Relaxed structures from a DFT study of F on S's site in free-standing monolayer MoS2 (2H) under 2% biaxial compression

They can include metastable forms and reference structures, such as a clean host or a free molecule. Learned potentials proposed many of the starting structures, and made any amorphous part.

A slab (FMo36S71, net moment 1 μB), relaxed in HSE06:
108
Lattice="18.5239 0 0 -9.262 16.0422 0 0 0 19" pbc="T T F"
S 0 1.782 7.925
S 12.322 1.777 7.941
S 15.382 1.763 7.865
S -1.554 4.514 7.865
S 13.874 4.467 7.931
S -3.096 7.157 7.941
S 3.083 1.8 7.965
S 6.17 1.787 7.979
S 9.249 1.783 7.971
S 1.568 4.43 7.964
S 4.632 4.459 7.989
S 7.709 4.461 7.986
S 10.789 4.461 7.963
S 0.012 7.136 7.959
S 3.093 7.122 7.992
S 6.172 7.132 7.998
S 9.252 7.136 7.987
S 12.337 7.142 7.963
S -4.637 9.815 7.971
S -1.541 9.812 7.968
S 1.55 9.804 7.984
S 4.634 9.801 7.999
S 7.715 9.805 7.998
S 10.797 9.809 7.985
S -6.18 12.479 7.978
S -3.089 12.481 7.974
S 0.001 12.477 7.978
S 3.091 12.472 7.984
S 6.184 12.476 7.991
S 9.26 12.475 7.989
S -7.735 15.145 7.964
S 1.538 15.145 7.968
S 4.631 15.138 7.959
S 7.753 15.142 7.963
S -4.633 15.152 7.969
S -1.547 15.151 7.974
Mo 16.921 2.709 9.356
Mo 0.015 0.021 9.52
Mo 3.076 0.007 9.529
Mo 6.17 0.002 9.543
Mo 9.26 0 9.54
Mo 12.35 0.004 9.523
Mo 15.454 0.009 9.501
Mo 1.532 2.649 9.52
Mo 7.714 2.674 9.548
Mo 10.802 2.674 9.529
Mo 13.885 2.669 9.484
Mo 0.001 5.328 9.501
Mo 9.259 5.348 9.548
Mo -3.087 5.357 9.484
Mo 12.345 5.35 9.519
Mo -4.633 8.024 9.528
Mo -1.547 8.019 9.523
Mo 1.542 8.016 9.547
Mo 10.804 8.024 9.548
Mo -6.177 10.699 9.548
Mo -3.088 10.696 9.539
Mo 0 10.694 9.545
Mo -7.719 13.373 9.55
Mo -4.635 13.372 9.542
Mo -1.546 13.37 9.543
Mo 1.545 13.37 9.545
Mo 4.634 13.373 9.547
Mo 4.627 2.672 9.551
Mo 3.08 5.333 9.557
Mo 6.171 5.346 9.563
Mo 4.628 8.017 9.567
Mo 7.716 8.023 9.565
Mo 3.087 10.695 9.559
Mo 6.176 10.699 9.566
Mo 9.261 10.698 9.562
Mo 7.727 13.381 9.556
F 0.204 1.662 10.849
S 15.491 1.811 11.028
S -1.542 4.396 11.028
S 3.067 1.781 11.102
S 6.172 1.779 11.117
S 9.268 1.783 11.108
S 12.367 1.791 11.083
S 1.505 4.42 11.093
S 4.624 4.448 11.128
S 13.907 4.449 11.058
S 7.722 4.452 11.123
S 10.816 4.454 11.101
S -3.085 7.111 11.083
S -0.013 7.101 11.088
S 3.074 7.119 11.125
S 6.173 7.127 11.135
S 9.268 7.127 11.123
S 12.357 7.122 11.1
S -4.628 9.799 11.107
S -1.547 9.792 11.104
S 1.536 9.798 11.12
S 4.628 9.806 11.133
S 7.72 9.807 11.135
S 10.811 9.803 11.122
S -6.173 12.481 11.116
S -3.09 12.478 11.11
S -0.002 12.478 11.113
S 3.089 12.487 11.12
S 6.177 12.494 11.125
S 9.265 12.487 11.127
S -7.728 15.169 11.101
S -4.644 15.158 11.106
S -1.545 15.153 11.11
S 1.552 15.16 11.104
S 4.649 15.177 11.088
S 7.73 15.202 11.092

A slab (FMo36S71, charge -1), relaxed in HSE06:
108
Lattice="18.5239 0 0 -9.262 16.0422 0 0 0 19" pbc="T T F"
S -0.02 1.771 7.906
S 3.144 1.764 7.852
S 6.204 1.778 7.939
S 1.556 4.513 7.853
S 4.655 4.47 7.927
S 3.098 7.156 7.939
S 9.276 1.783 7.977
S 12.356 1.785 7.987
S 15.459 1.799 7.998
S -1.562 4.407 7.985
S 7.739 4.462 7.97
S 10.82 4.461 7.999
S 13.9 4.456 8.006
S -3.089 7.108 8.008
S -0.012 7.138 7.956
S 6.191 7.145 7.97
S 9.276 7.138 8
S 12.356 7.131 8.014
S -4.636 9.8 8.012
S -1.553 9.801 7.99
S 1.541 9.813 7.969
S 4.639 9.815 7.977
S 7.73 9.814 7.999
S 10.81 9.809 8.014
S -6.195 12.486 8.008
S -3.094 12.47 7.99
S -0.002 12.475 7.98
S 3.089 12.481 7.979
S 6.18 12.482 7.988
S 9.265 12.483 8.006
S -4.629 15.135 7.954
S -1.536 15.143 7.969
S -7.77 15.159 7.985
S 1.548 15.15 7.979
S 4.634 15.152 7.979
S 7.744 15.162 7.999
Mo 1.572 2.688 9.314
Mo 3.081 0.024 9.489
Mo 6.174 0.004 9.519
Mo 9.262 -0.001 9.543
Mo 4.637 2.672 9.473
Mo 7.72 2.673 9.532
Mo 0.017 5.329 9.491
Mo 3.089 5.353 9.473
Mo 6.18 5.35 9.521
Mo 1.547 8.018 9.52
Mo 4.631 8.022 9.533
Mo 0 10.693 9.548
Mo 3.087 10.695 9.543
Mo -1.545 13.369 9.547
Mo 1.543 13.368 9.547
Mo 15.436 -0.001 9.551
Mo -0.017 0.076 9.561
Mo -1.489 2.621 9.561
Mo 10.809 2.671 9.557
Mo 13.891 2.672 9.564
Mo 9.267 5.348 9.558
Mo 12.358 5.345 9.577
Mo 15.449 5.319 9.576
Mo -4.624 8.015 9.58
Mo -1.537 8.014 9.553
Mo 7.722 8.025 9.559
Mo 10.811 8.024 9.579
Mo -6.176 10.704 9.58
Mo -3.086 10.695 9.567
Mo 6.174 10.699 9.558
Mo 9.264 10.703 9.578
Mo -4.633 13.378 9.553
Mo 4.63 13.371 9.552
Mo 7.716 13.367 9.564
Mo 10.788 13.394 9.576
Mo 3.089 16.04 9.551
S 3.002 1.822 11.011
S 1.536 4.361 11.01
F -0.373 1.569 11.06
S 6.146 1.79 11.081
S 9.251 1.78 11.112
S 12.347 1.774 11.128
S 15.449 1.779 11.114
S -1.471 4.416 11.11
S 4.612 4.445 11.052
S 10.803 4.449 11.132
S 13.904 4.443 11.146
S 7.704 4.452 11.105
S -3.064 7.113 11.135
S 0.022 7.094 11.085
S 3.08 7.1 11.081
S 6.164 7.12 11.106
S 9.256 7.126 11.134
S 12.356 7.127 11.148
S -4.624 9.807 11.143
S -1.533 9.796 11.125
S 1.546 9.788 11.105
S 4.624 9.795 11.113
S 7.711 9.804 11.133
S 10.806 9.81 11.148
S -6.178 12.506 11.135
S -3.088 12.49 11.125
S -0.001 12.477 11.115
S 3.084 12.474 11.115
S 6.166 12.479 11.128
S 9.256 12.494 11.146
S 1.54 15.15 11.115
S -7.715 15.235 11.11
S -4.651 15.188 11.084
S -1.556 15.161 11.104
S 4.633 15.152 11.122
S 7.722 15.164 11.113

A slab (FMo36S71, charge +1), relaxed in rev-vdW-DF2:
108
Lattice="18.6397 0 0 -9.3199 16.1425 0 0 0 19" pbc="T T F"
S 0.001 1.793 7.864
S 3.113 1.815 7.905
S 6.216 1.801 7.941
S 9.32 1.798 7.947
S 12.425 1.801 7.938
S 15.529 1.816 7.903
S -1.574 4.478 7.904
S 1.575 4.477 7.905
S 4.668 4.489 7.94
S 10.87 4.488 7.95
S 13.972 4.489 7.939
S -3.114 7.173 7.939
S 0 7.173 7.927
S 3.113 7.172 7.94
S -4.664 9.863 7.948
S -1.556 9.863 7.941
S 1.556 9.863 7.941
S 4.664 9.862 7.947
S -6.219 12.55 7.941
S 9.32 12.546 7.94
S -3.11 12.554 7.942
S -0.001 12.555 7.942
S 3.11 12.554 7.94
S 6.219 12.55 7.939
S -7.782 15.231 7.906
S -4.661 15.246 7.929
S -1.554 15.248 7.942
S 1.554 15.249 7.94
S 4.663 15.247 7.926
S 7.785 15.231 7.904
S 7.769 4.488 7.951
S 6.218 7.175 7.951
S 9.32 7.175 7.955
S 12.422 7.175 7.95
S 7.768 9.861 7.95
S 10.871 9.861 7.951
Mo 0.001 0.012 9.465
Mo 3.084 0.014 9.496
Mo 6.205 0.005 9.526
Mo 9.32 0.002 9.532
Mo 12.436 0.006 9.524
Mo 15.558 0.014 9.493
Mo -1.543 2.685 9.464
Mo 1.544 2.685 9.464
Mo 4.652 2.692 9.527
Mo 7.764 2.693 9.538
Mo 10.876 2.693 9.536
Mo 13.989 2.692 9.524
Mo -3.104 5.373 9.525
Mo 0 5.353 9.494
Mo 3.103 5.373 9.526
Mo 6.213 5.381 9.54
Mo 9.32 5.381 9.544
Mo 12.426 5.381 9.539
Mo -1.554 8.061 9.525
Mo 1.553 8.061 9.525
Mo 4.66 8.068 9.537
Mo 7.767 8.071 9.544
Mo 10.873 8.071 9.544
Mo 13.979 8.068 9.537
Mo -3.109 10.76 9.533
Mo 0 10.758 9.53
Mo 3.109 10.761 9.532
Mo 6.217 10.763 9.537
Mo 9.319 10.762 9.54
Mo 12.423 10.763 9.538
Mo -7.772 13.459 9.527
Mo -4.669 13.457 9.527
Mo -1.556 13.454 9.53
Mo 1.557 13.454 9.529
Mo 4.669 13.457 9.524
Mo 7.773 13.459 9.526
F 0.001 1.794 10.727
S 3.061 1.801 11.087
S 6.202 1.794 11.12
S 9.321 1.793 11.125
S 12.439 1.793 11.118
S 15.58 1.799 11.085
S -1.536 4.442 11.086
S 1.535 4.44 11.086
S 4.653 4.481 11.122
S 7.764 4.482 11.132
S 10.876 4.482 11.131
S 13.987 4.48 11.12
S 0 7.143 11.102
S -3.101 7.164 11.119
S 3.1 7.165 11.12
S 6.21 7.173 11.132
S 9.32 7.174 11.136
S 12.429 7.173 11.132
S -4.66 9.865 11.126
S -1.552 9.856 11.118
S 1.552 9.857 11.117
S 4.659 9.866 11.125
S 7.766 9.868 11.132
S 10.873 9.868 11.132
S -6.219 12.565 11.121
S -3.113 12.56 11.118
S 0.001 12.555 11.118
S 3.114 12.561 11.117
S 6.219 12.566 11.119
S 9.319 12.563 11.122
S -1.56 15.249 11.118
S 1.562 15.249 11.116
S -7.794 15.284 11.087
S -4.687 15.262 11.104
S 4.688 15.262 11.1
S 7.796 15.284 11.086

A slab (FMo36S71, net moment 1 μB), relaxed in rev-vdW-DF2:
108
Lattice="18.6397 0 0 -9.3199 16.1425 0 0 0 19" pbc="T T F"
S -0.005 1.791 7.885
S 3.143 1.793 7.857
S 6.231 1.794 7.923
S 9.327 1.795 7.946
S 12.428 1.797 7.948
S 15.535 1.809 7.929
S -1.575 4.458 7.928
S 1.571 4.515 7.858
S 4.676 4.493 7.916
S 7.778 4.488 7.943
S -0.007 7.176 7.928
S 3.115 7.19 7.923
S 6.222 7.182 7.943
S -1.559 9.863 7.949
S 1.553 9.869 7.94
S 4.665 9.87 7.946
S -3.111 12.551 7.949
S -0.002 12.554 7.946
S 3.108 12.556 7.945
S 6.217 12.554 7.948
S -7.8 15.24 7.927
S -4.662 15.239 7.927
S -1.55 15.243 7.94
S 1.555 15.246 7.945
S 4.66 15.246 7.938
S 7.78 15.24 7.929
S 10.878 4.487 7.957
S 13.977 4.485 7.955
S -3.112 7.164 7.956
S 9.326 7.178 7.96
S 12.426 7.174 7.964
S -4.665 9.862 7.962
S 7.771 9.867 7.957
S 10.873 9.865 7.964
S -6.225 12.556 7.955
S 9.319 12.553 7.955
Mo 1.581 2.705 9.379
Mo -0.013 0.028 9.503
Mo 3.087 0.017 9.49
Mo 6.209 0.005 9.518
Mo 9.319 0 9.533
Mo 12.431 0.001 9.534
Mo 15.544 0.006 9.516
Mo -1.536 2.665 9.504
Mo 4.661 2.689 9.492
Mo 7.766 2.691 9.529
Mo 10.876 2.69 9.542
Mo 13.983 2.688 9.538
Mo 0.005 5.355 9.49
Mo 3.106 5.383 9.492
Mo 6.216 5.382 9.524
Mo 9.322 5.381 9.545
Mo 15.539 5.364 9.543
Mo -1.551 8.063 9.533
Mo 1.555 8.065 9.518
Mo 4.66 8.071 9.529
Mo 7.767 8.073 9.545
Mo -3.108 10.761 9.544
Mo -0.001 10.759 9.534
Mo 3.107 10.761 9.533
Mo 6.214 10.764 9.542
Mo -4.666 13.458 9.533
Mo -1.556 13.453 9.534
Mo 1.554 13.452 9.534
Mo 4.663 13.455 9.534
Mo 7.766 13.456 9.538
Mo 10.862 13.466 9.543
Mo 12.429 5.379 9.551
Mo -4.658 8.066 9.551
Mo 10.875 8.072 9.554
Mo -6.216 10.766 9.551
Mo 9.32 10.765 9.551
F -0.188 1.686 10.873
S 3.043 1.815 11.056
S 6.193 1.797 11.106
S 9.314 1.792 11.125
S 12.431 1.789 11.129
S 15.562 1.794 11.108
S -1.514 4.443 11.103
S 1.54 4.417 11.056
S 4.647 4.476 11.09
S 7.758 4.481 11.124
S 10.872 4.48 11.136
S 13.987 4.475 11.137
S 0.009 7.141 11.099
S -3.094 7.161 11.131
S 3.1 7.155 11.106
S 6.206 7.168 11.124
S 9.317 7.173 11.138
S 12.43 7.172 11.143
S -4.658 9.866 11.137
S -1.549 9.857 11.127
S 1.553 9.853 11.117
S 4.656 9.861 11.125
S 7.762 9.866 11.136
S 10.873 9.869 11.143
S -6.218 12.573 11.13
S -3.111 12.563 11.126
S -0.001 12.554 11.122
S 3.108 12.556 11.123
S 6.212 12.561 11.129
S 9.316 12.566 11.136
S 1.554 15.246 11.123
S -7.782 15.3 11.102
S -4.684 15.27 11.099
S -1.564 15.252 11.117
S 4.674 15.254 11.117
S 7.781 15.271 11.107

A slab (FMo36S71, charge -1), relaxed in rev-vdW-DF2:
108
Lattice="18.6397 0 0 -9.3199 16.1425 0 0 0 19" pbc="T T F"
S -0.016 1.785 7.837
S 3.143 1.787 7.843
S 1.565 4.518 7.843
S 6.234 1.791 7.922
S 4.679 4.495 7.912
S -0.012 7.179 7.931
S 3.114 7.193 7.923
S 1.551 9.871 7.948
S -4.661 15.232 7.931
S -1.549 15.24 7.948
S 9.33 1.794 7.956
S 12.432 1.795 7.96
S 15.563 1.814 7.971
S -1.572 4.436 7.951
S 7.782 4.489 7.951
S 10.883 4.487 7.975
S 13.981 4.484 7.975
S -3.11 7.154 7.978
S 6.225 7.186 7.952
S 9.329 7.18 7.977
S 12.429 7.174 7.986
S -4.667 9.861 7.983
S -1.563 9.862 7.964
S 4.666 9.873 7.957
S 7.774 9.872 7.975
S 10.874 9.868 7.986
S -3.113 12.548 7.963
S -6.233 12.563 7.978
S -0.003 12.553 7.956
S 3.108 12.558 7.957
S 6.218 12.559 7.961
S 9.321 12.557 7.975
S 1.557 15.246 7.957
S 4.664 15.248 7.953
S -7.818 15.254 7.951
S 7.799 15.262 7.971
Mo 1.547 2.686 9.337
Mo 3.093 0.022 9.487
Mo 6.208 0.004 9.521
Mo 9.319 -0.001 9.542
Mo 12.431 -0.001 9.548
Mo 15.537 0.003 9.54
Mo -0.001 0.11 9.538
Mo -1.461 2.635 9.539
Mo 4.657 2.689 9.481
Mo 7.764 2.688 9.535
Mo 0.012 5.358 9.488
Mo 3.104 5.379 9.481
Mo 6.214 5.381 9.526
Mo -1.548 8.062 9.547
Mo 1.554 8.064 9.521
Mo 4.657 8.07 9.535
Mo -0.001 10.759 9.545
Mo 3.105 10.761 9.543
Mo -4.665 13.461 9.547
Mo -1.556 13.452 9.545
Mo 1.552 13.451 9.545
Mo 4.661 13.456 9.548
Mo 10.877 2.686 9.555
Mo 13.978 2.691 9.554
Mo 9.322 5.38 9.558
Mo 12.433 5.378 9.571
Mo 15.54 5.353 9.565
Mo -4.654 8.065 9.572
Mo 7.767 8.074 9.558
Mo 10.876 8.073 9.574
Mo -6.216 10.77 9.572
Mo -3.107 10.761 9.561
Mo 6.211 10.767 9.556
Mo 9.32 10.769 9.571
Mo 7.766 13.45 9.554
Mo 10.852 13.473 9.565
S 3.013 1.822 11.039
S 1.532 4.388 11.039
F -0.341 1.599 11.117
S 6.18 1.799 11.105
S 9.309 1.791 11.134
S 12.43 1.786 11.146
S 15.568 1.795 11.118
S -1.486 4.433 11.121
S 4.638 4.471 11.083
S 7.751 4.479 11.13
S 0.015 7.134 11.103
S 3.095 7.143 11.106
S -3.085 7.154 11.147
S 6.201 7.164 11.13
S 1.553 9.848 11.124
S -1.546 9.856 11.141
S 4.652 9.857 11.134
S -6.22 12.584 11.147
S -3.11 12.566 11.141
S -0.002 12.554 11.134
S 3.105 12.554 11.133
S 6.208 12.563 11.146
S 1.552 15.245 11.133
S -7.776 15.331 11.121
S -4.687 15.279 11.103
S -1.568 15.254 11.124
S 4.669 15.251 11.136
S 7.786 15.277 11.118
S 10.871 4.477 11.151
S 13.991 4.47 11.158
S 9.314 7.171 11.153
S 12.432 7.171 11.163
S -4.656 9.868 11.157
S 7.759 9.867 11.151
S 10.873 9.872 11.163
S 9.313 12.573 11.158
